Formula; Case; Theory; Remark; Result
gas-phase dissociative electron attachment e⁻ + Zn(CH2SiMe3)Cl → ZnCl⁻ + CH2SiMe3; -; PBE0-D3(BJ)//ωB97X-D3(BJ); not checked against measurements; thermochemical threshold energy at 0 K 1.08 eV
reactant complex of the gas-phase reaction Hf(N(CH3)2)3Cp + Si(OH)(NH2)3 → Hf(OSi(NH2)3)(N(CH3)2)3 + CpH; "singlet; second reactant: a molecular model of a silanol on nitride; surface modeled: silicon nitride"; ωB97X-D3(BJ); -; "H-C distance (bond that the reaction forms) 3.03 Å; H-C Mayer bond order (bond that the reaction forms) 0.00"
Al/Ir-terminated IrAl(110) with adsorbed Ir(CH2CHCH2)(CO)2; -; rev-vdW-DF2; -; "net Bader charge on the adsorbate -0.67 e; work function change on adsorption (one adsorbate per 1.02 nm²) -0.47 eV; highest harmonic wavenumber of the adsorbate 3115 cm-1"
bilayer 3R-MoS2 with stacking sequence AbA-BcB from bottom to top; under a vertical pressure of 4 GPa, sites lettered from the bottom, anions in capitals; rev-vdW-DF2 with spin-orbit coupling; not checked against measurements; computed band gap 0.91 eV